Calculated properties

Task: estimate the PET-MAD-S 1.6 (machine-learned potential) result for Hf4TaNb2C7 (Cm).
Answer: Voigt–Reuss–Hill shear modulus 172.2 GPa, VRH Young's modulus 418.4 GPa, highest zone-center phonon frequency of the computed cell 671.1 1/cm, mixing energy relative to Hf4Nb3C7 and Hf4Ta3C7 in the C2/m structure -2.352 meV per atom, ν_VRH 0.215 and longitudinal wave speed c_L in a polycrystal 6.375 km/s

Task: estimate the PET-MAD-S 1.6 (machine-learned potential) result for Cu4Cd2Si2Te7Se (P1).
Answer: Voigt–Reuss–Hill shear modulus 17.19 GPa, VRH Young's modulus 46.23 GPa, highest zone-center phonon frequency of the computed cell 347.9 1/cm, mixing energy relative to Cu2CdSiTe4 and Cu2CdSiSe4 in the Aem2 structure 6.422 meV per atom, ν_VRH 0.344 and longitudinal wave speed c_L in a polycrystal 3.578 km/s

Q: What does MACE-MPA-0 (machine-learned potential) give for CoNiCu2 (P-6m2)?
A: The Voigt–Reuss–Hill shear modulus is 62.76 GPa, the VRH Young's modulus is 166.0 GPa, the elastic stiffness constant C11 is 271.7 GPa, the elastic stiffness constant C12 is 149.0 GPa, the elastic stiffness constant C13 is 73.59 GPa and the elastic stiffness constant C33 is 277.8 GPa.

Task: estimate the MACE-MPA-0 (machine-learned potential) result for ZrTi5Pt4Ni2 (Pm).
Answer: Voigt–Reuss–Hill shear modulus 36.61 GPa, VRH Young's modulus 101.6 GPa, highest zone-center phonon frequency of the computed cell 235.4 1/cm, ν_VRH 0.387, longitudinal wave speed c_L in a polycrystal 4.339 km/s and polycrystalline shear wave velocity 1.860 km/s

Task: estimate the SevenNet-0 (machine-learned potential) result for KNaLi2Ti2Cr2Se8 (C2/m).
Answer: Voigt–Reuss–Hill shear modulus 23.23 GPa, VRH Young's modulus 59.72 GPa, highest zone-center phonon frequency of the computed cell 255.4 1/cm, mixing energy relative to NaLiTiCrSe4 and KLiTiCrSe4 in the P2/m structure 4.245 meV per atom, ν_VRH 0.285 and longitudinal wave speed c_L in a polycrystal 4.141 km/s

Q: What does DFT (PBEsol) give for Cu2ZrSTe2 (C2/m)?
A: The Voigt–Reuss–Hill shear modulus is 22.37 GPa, the VRH Young's modulus is 58.49 GPa, the ν_VRH is 0.307, the longitudinal wave speed c_L in a polycrystal is 3.595 km/s, the polycrystalline shear wave velocity is 1.897 km/s and the θ_D from the mean sound velocity is 223.6 K.

Task: estimate the MACE-MPA-0 (machine-learned potential) result for Sr6AlGaO2 (Fm-3m).
Answer: Voigt–Reuss–Hill shear modulus 27.59 GPa, VRH Young's modulus 66.54 GPa, highest zone-center phonon frequency of the computed cell 270.5 1/cm, ν_VRH 0.206, longitudinal wave speed c_L in a polycrystal 4.333 km/s and polycrystalline shear wave velocity 2.636 km/s

Task: estimate the MACE-MPA-0 (machine-learned potential) result for Ba2Ca2Sn2AsP3 (Cm).
Answer: Voigt–Reuss–Hill shear modulus 17.95 GPa, VRH Young's modulus 46.64 GPa, highest zone-center phonon frequency of the computed cell 242.4 1/cm, mixing energy relative to BaCaSnAs2 and BaCaSnP2 in the Cmc21 structure 7.857 meV per atom, ν_VRH 0.299 and longitudinal wave speed c_L in a polycrystal 3.809 km/s

Q: What does DFT (r2SCAN) give for RbF2 (I4/mmm)?
A: The Voigt–Reuss–Hill shear modulus is 11.79 GPa, the VRH Young's modulus is 30.38 GPa, the elastic stiffness constant C11 is 40.42 GPa, the elastic stiffness constant C12 is 22.88 GPa, the elastic stiffness constant C13 is 9.33 GPa and the elastic stiffness constant C33 is 50.92 GPa.

Q: What does DFT (PBEsol) give for InSiCN (P3m1)?
A: The Voigt–Reuss–Hill shear modulus is 99.02 GPa, the VRH Young's modulus is 249.3 GPa, the elastic stiffness constant C11 is 311.1 GPa, the elastic stiffness constant C12 is 96.53 GPa, the elastic stiffness constant C13 is 80.47 GPa and the elastic stiffness constant C33 is 422.3 GPa.

Q: What does PET-OMAD-S+D3(BJ) (machine-learned potential) give for Ca2In2S5 (P-3m1)?
A: The Voigt–Reuss–Hill shear modulus is 12.86 GPa, the VRH Young's modulus is 35.39 GPa, the elastic stiffness constant C11 is 77.27 GPa, the elastic stiffness constant C12 is 38.64 GPa, the elastic stiffness constant C13 is 31.17 GPa and the elastic stiffness constant C33 is 72.65 GPa.

Task: estimate the PET-OMat-S (machine-learned potential) result for B4P2AsSb (R3m).
Answer: Voigt–Reuss–Hill shear modulus 111.8 GPa, VRH Young's modulus 260.6 GPa, elastic stiffness constant C11 284.4 GPa, elastic stiffness constant C12 55.76 GPa, elastic stiffness constant C13 42.49 GPa and elastic stiffness constant C33 318.4 GPa

Q: What does PET-OMAD-S (machine-learned potential) give for PbSn3Te2Se2 (Cmmm)?
A: The Voigt–Reuss–Hill shear modulus is 21.56 GPa, the VRH Young's modulus is 55.68 GPa, the highest zone-center phonon frequency of the computed cell is 133.3 1/cm, the ν_VRH is 0.292, the longitudinal wave speed c_L in a polycrystal is 3.263 km/s and the polycrystalline shear wave velocity is 1.770 km/s.

Task: estimate the PET-OMat-S (machine-learned potential) result for Ag2CuAl4 (Imm2).
Answer: Voigt–Reuss–Hill shear modulus 22.81 GPa, VRH Young's modulus 63.13 GPa, ν_VRH 0.384, longitudinal wave speed c_L in a polycrystal 4.581 km/s, polycrystalline shear wave velocity 1.988 km/s and θ_D from the mean sound velocity 265.8 K

Task: estimate the DFT (r2SCAN) result for MgCd3S4 (P-43m).
Answer: Voigt–Reuss–Hill shear modulus 17.93 GPa, VRH Young's modulus 48.93 GPa, mixing energy relative to CdS and MgS in the F-43m structure 0.681 meV per atom, ν_VRH 0.364, longitudinal wave speed c_L in a polycrystal 4.518 km/s and polycrystalline shear wave velocity 2.086 km/s

Task: estimate the MACE-MPA-0 (machine-learned potential) result for Co4FePtNi12 (P-1).
Answer: Voigt–Reuss–Hill shear modulus 101.2 GPa, VRH Young's modulus 262.2 GPa, highest zone-center phonon frequency of the computed cell 270.1 1/cm, mixing energy relative to Co2FeNi6 and Co2PtNi6 in the C2/m structure 2.484 meV per atom, ν_VRH 0.295 and longitudinal wave speed c_L in a polycrystal 5.991 km/s

Task: estimate the PET-MAD-S 1.6+D3(BJ) (machine-learned potential) result for W4MoS6Te4 (Cm).
Answer: Voigt–Reuss–Hill shear modulus 26.00 GPa, VRH Young's modulus 64.78 GPa and ν_VRH 0.246

Task: estimate the PET-OMat-S (machine-learned potential) result for MgAgCl3 (P-31m).
Answer: Voigt–Reuss–Hill shear modulus 7.48 GPa, VRH Young's modulus 19.32 GPa, elastic stiffness constant C11 52.83 GPa, elastic stiffness constant C12 24.43 GPa, elastic stiffness constant C13 2.18 GPa and elastic stiffness constant C33 14.24 GPa

Q: What does EAM (force field) give for Fe12Co3Ni (Pm-3m)?
A: The Voigt–Reuss–Hill shear modulus is 72.20 GPa, the VRH Young's modulus is 190.3 GPa, the highest zone-center phonon frequency of the computed cell is 316.1 1/cm, the mixing energy relative to Fe3Co and Fe3Ni in the Fm-3m structure is 0.076 meV per atom, the ν_VRH is 0.318 and the longitudinal wave speed c_L in a polycrystal is 5.773 km/s.

Q: What does MACE-MPA-0 (machine-learned potential) give for Nb12AlSi5C6 (P-62m)?
A: The Voigt–Reuss–Hill shear modulus is 81.73 GPa, the VRH Young's modulus is 212.5 GPa, the highest zone-center phonon frequency of the computed cell is 533.1 1/cm, the mixing energy relative to Nb2AlC and Nb2SiC in the P63/mmc structure is 11.52 meV per atom, the ν_VRH is 0.300 and the longitudinal wave speed c_L in a polycrystal is 6.557 km/s.

Task: estimate the PET-OMat-S (machine-learned potential) result for IrRhPd (P-3m1).
Answer: Voigt–Reuss–Hill shear modulus 109.3 GPa, VRH Young's modulus 283.5 GPa, elastic stiffness constant C11 431.3 GPa, elastic stiffness constant C12 161.0 GPa, elastic stiffness constant C13 127.6 GPa and elastic stiffness constant C33 404.8 GPa

Q: What does PET-OMAD-S+D3(BJ) (machine-learned potential) give for In3GaSe4 (Cm)?
A: The Voigt–Reuss–Hill shear modulus is 17.08 GPa, the VRH Young's modulus is 44.14 GPa and the ν_VRH is 0.292.

Task: estimate the rVV10 result for SnGeSSe3 (P3m1) (remark: doubtful: it relaxed to a cell whose proportions differ from the given one's by over 8%).
Answer: Voigt–Reuss–Hill shear modulus 12.18 GPa, VRH Young's modulus 32.87 GPa, elastic stiffness constant C11 87.75 GPa, elastic stiffness constant C12 32.03 GPa and elastic stiffness constant C13 29.65 GPa

Task: estimate the DFT (PBEsol) result for PbSn4SeTe4 (I4/mmm).
Answer: Voigt–Reuss–Hill shear modulus 27.75 GPa, VRH Young's modulus 69.83 GPa, elastic stiffness constant C11 83.63 GPa, elastic stiffness constant C12 56.00 GPa, elastic stiffness constant C13 5.36 GPa and elastic stiffness constant C33 132.3 GPa